A15 Nb₃Pt, (211)-oriented surface | GGA-PBEsol | surface energy per unit area: 2.66 J m⁻²
Ca7ZnIn16O32 in P-43m | r2SCANh | ΔE_f: -2.19 eV/atom